Formula & Symmetry & Theory & Calculated band gap [eV] \\
\hline
HfZn3AlGa2 & P1 & vdW-DF & 0.0 \\